Simulation summary

r2SCAN+rVV10 run on SrCdInCl5 (space group C2/c) finished: V/N = 31.5 Å³/atom
r2SCAN run on Ti3CS3 (space group P21/m) finished: mean Ti Bader volume = 8.8 Å³, mean C Bader volume = 14.0 Å³, mean S Bader volume = 22.1 Å³
r2SCAN+rVV10 run on C3H10N2O5 (space group #33) finished: conduction-band effective mass along a = 2.1 m₀, electron m* (∥ c) = 11 m₀, electron effective mass me* along the b direction = 12 m₀
HSE06 run on RbTaTeO6 (space group Imma) finished: theoretical bandgap = 4.11 eV